Calculated properties

- monoclinic Y3Sc2AlN6 (Cm, monoclinic): SevenNet-0 (machine-learned potential) volume 12.8 Å³/atom
- hexagonal Ta2TiN3 (P-6, hexagonal): PBEsol density of states within about 0.2 eV of the Fermi level 0.243 states/eV per atom
- rock-salt HfN (Fm-3m): LDA density of states within about 0.2 eV of the Fermi level 0.292 states/eV per atom, mean Fermi velocity 11.30 10⁵ m/s, shear modulus (Hill average) 176.6 GPa, Young's modulus (Hill average) 445.5 GPa, elastic constant C11 692.5 GPa, elastic constant C12 119.6 GPa; vs experiment: shear modulus 202 GPa (cubic), Young's modulus 420 GPa (ceramic, 298 K, stoichiometric, porosity unknown), C11 679 GPa (rock salt), C12 119 GPa (rock salt)
- Cr3RuCN3 (P3m1): PBEsol formation energy -0.31 eV/atom
- orthorhombic ordered Ge0.5Si0.5O2 (Cmmm, orthorhombic), +1% equibiaxial strain in (001): PET-OMat-S+D3(BJ) (machine-learned potential) volume 8.8 Å³/atom
- AuHO2, freestanding sheet, uniaxial strain εxx = +0.75%, x ∥ shortest lattice vector: PBE calculated band gap 1.34 eV
- Hf4Se7Te (Cm): optB88-vdW (remark: doubtful) mean electron effective mass 0.43 m_e
- monoclinic MgSnGe2Sb4 (Cm, monoclinic): SCAN calculated band gap 0.00 eV